Ba2Sr2P2O (No. 139) by PBE0 -> calculated E_g (direct) 1.917 eV